DFT results

Formula, Space group, System, Method, Remark, Result
w-aluminum nitride, -, "N vacancy, charge +1", DFT (r2SCAN), "such values missed their lab check, which had only other elements", "initial-state Al 2p BE shift vs. the perfect crystal (avg. of 3 atoms, 1.9 Å from defect center) 1.10 eV; Al 2p initial-state CLS (binding-energy scale, perfect-crystal reference) of one atom at a distance of 2.0 Å from the defect centre 1.10 eV; Al 2p initial-state CLS (binding-energy scale, perfect-crystal reference) of one atom at a distance of 3.1 Å from the defect centre 0.46 eV"
α-Al2O3, R-3c, "C on O's site next to a vacancy of O, charge 0", DFT (r2SCAN), "such values missed their lab check, which had only other elements", "initial-state Al 2p core-level binding-energy shift relative to the perfect crystal (single atom 1.7 Å from the defect center, lower value of the 2 inequivalent sites at that distance) -1.12 eV; initial-state Al 2p core-level binding energy shift relative to the pristine crystal for an atom 1.7 Å from the defect center (higher value of 2 inequivalent site types at that distance) -0.98 eV; Al 2p initial-state CLS (binding-energy scale, perfect-crystal reference) of one atom at a distance of 2.2 Å from the defect centre 0.51 eV; Al 2p initial-state CLS (binding-energy scale, perfect-crystal reference) of one atom at a distance of 2.4 Å from the defect centre -1.10 eV; initial-state Al 2p core-level binding-energy shift relative to the perfect crystal (single atom 3.0 Å from the defect center, lower value of the 2 inequivalent sites at that distance) -0.34 eV; initial-state Al 2p core-level binding energy shift relative to the pristine crystal for an atom 3.0 Å from the defect center (higher value of 2 inequivalent site types at that distance) 0.54 eV"